DFT results

AM05 run on TaNbRu2 (P4/mmm, No. 123) finished: lowest Γ-point phonon frequency excluding acoustic modes (imaginary reported as negative) = 109.9 cm-1
DFT (PBEsol) run on TaNbCo4 (F-43m, No. 216), +2% axial strain in the [001] direction finished: ρ = 11.41 g cm⁻³, ⟨dNN⟩ = 2.472 Å, minimum distance from Nb to its nearest neighbors = 2.748 Å, longest center-to-vertex distance in the Nb coordination polyhedron = 2.889 Å, mean strain normal to the load axis = -0.608 %